Calculated properties

Formula	Symmetry	Case	Method	Remark	Result
reaction Ir(EtCp)(chd)* → Ir(cyclo[CH2CHCHCHCHCH])(EtCp)* + H* on Ir(111) precovered with 5.6 CO per nm²	-	1.61 nm² cell, chd: 1,3-cyclohexadiene	harmonic transition-state theory on optB88-vdW//rev-vdW-DF2	the same calculation in rev-vdW-DF2 missed its lab check on clean surfaces' barriers; any barrier to entering the layer is left out; may be too fast, as any rise to the separated fragments isn't counted	log10 of the probability of reaction per impinging gas molecule at 300 °C, provided the layer does not block it 0.0
O interstitial in amorphous In-Ga-Zn-O (In:Ga:Zn = 2:1:3)	-	at a site where it rests at charge 0 as a peroxide ion, with O bonded to Zn at 1.95 Å, Zn at 2.13 Å, In at 2.24 Å, and O bonded to Zn at 2.02 Å, Ga at 2.16 Å, Zn at 2.47 Å	HSE	a learned potential made the glass; not checked against measurements, and a related check on crystals missed; one site in one model	transition level (0/2−) above E_v 1.39 eV
lone Sn adatom at a step of V(110) whose edge runs along a close-packed row	-	-	r²SCAN+rVV10	this method missed its lab check on barriers; the search for paths was incomplete	step-edge diffusion barrier (hopping along the step's foot) 0.276 eV; barrier for adatom descent by rolling over the step edge, from the upper-edge site 0.992 eV
wurtzite GaN	P63mc	B on Ga's site next to Fe on Ga's site, charge +1, spin 3, about C1 symmetry, nucleus: Ga with 4 N at 1.93 to 1.95 Å, 5.5 Å from the atom with the most spin	HSE	a state with opposed spins is lower; not HSE06's ground state; the isotropic part lacks core polarization	isotropic hf interaction constant a of ⁶⁹Ga -16.3 MHz; dipolar hyperfine coupling T(⁶⁹Ga) (A∥ = A_iso + 2T) -0.15 MHz
amorphous As2Se3	-	one CO molecule, at one cell's lowest site, centred 3.2 Å from the nearest atom of the undisturbed glass, closest contact O to As 3.23 Å	r²SCAN+rVV10	not checked against measurements; a learned potential made the glass	E(host + dissolved gas) − E(host) − E(free gas) -0.26 eV; ΔZPE of dissolution 0.02 eV
α-quartz germanium(IV) oxide	P3_121, trigonal	K in an interstitial position	DD-RSH-CAM	a lower state may be missing; the host's gap may be too wide; this method missed its lab check	donor level (+/0) above E_v 8.15 eV; donor level (+/0) below E_c 0.23 eV
Y on Ti's site in amorphous TiB2	-	mean over sites	RPBE on r²SCAN geometries	not checked against measurements; a learned potential made the glass; sites were chosen for an easy hop of the host's atom	attractive interaction energy with a neighbouring Ti vacancy (negative if repulsive) 0.57 eV; relative activation energy for vacancy hopping vs Ti (barrier difference less binding) -1.25 eV
Sn on Ga's site with added H near the interface of amorphous SiO2 on β-Ga2O3(-201)	-	2.6 Å inside β-phase Ga2O3 from interface #1	r²SCAN	one site in one model; includes a wider rearrangement of the stack; not checked against measurements	binding energy (positive if bound) relative to a free H atom (Fermi level at the CBM of β-Ga2O3) 1.74 eV
cubic germanium	Fd-3m, cubic	Ge-site Fe impurity at the 90-degree Shockley partial dislocation, Burgers vector 1/6⟨112⟩, line along ⟨110⟩, glide plane (111), core structure: glide set, with the double-period reconstruction, one defect per 16.1 Å of line	r²SCAN	-	Fe nearest-neighbour distance at the dislocation core (q = -1) 2.29 Å; net atomic charge of Fe at the dislocation core from Löwdin population analysis, charge state -1 0.83 e; Hirshfeld-projected atomic moment of iron at the dislocation core for defect charge -1 2.81 μB; lowest-energy site to core center distance (q = -1) 0.4 Å; excess Voronoi volume of its most stable site in the clean dislocation core, for charge state -1 2.6 %
amorphous Zr2Al2O7 with one added Ge atom	-	in the 0 charge state, mean over the most stable site of each cell	r²SCAN+rVV10 on r²SCAN geometries	not checked against measurements; a learned potential made the glass	E_sol vs. bulk Ge 2.87 eV; solution energy referenced to the isolated Ge atom -1.18 eV
Ru(EtCp)(dmpd) adsorbed on Ru(10-15) precovered with 5.9 CO per nm²	-	1.69 nm² cell, dmpd: 2,4-dimethylpentadienyl	rev-vdW-DF2	this method missed its lab check on clean surfaces	energy of adsorption (negative = exothermic) -3.83 eV; shift in adsorption energy vs. the clean surface (positive if weaker) 0.30 eV
amorphous Ga2O3	-	O atom (bonded to 3 Ga; 3.72 Å from the defect) at interstitial H (charge +1; as a hydroxyl; nearest metals Ga at 2.4 Å, Ga at 2.7 Å, Ga at 3.1 Å, Ga at 3.3 Å and Ga at 3.3 Å)	r²SCAN	such values missed their lab check; a learned potential made the glass	oxygen-17 quadrupolar coupling C_Q 5.42 MHz; asymmetry η_Q of the quadrupole coupling tensor 0.50